DFT results

Calculations on HfZrMn4 [F-43m] with HSE06 hybrid DFT yield a density of states within about 0.2 eV of the Fermi energy of 0.668 states/eV per atom, a spin polarisation near the Fermi level of -39.65 % and a maximum local spin moment of 3.816 μB.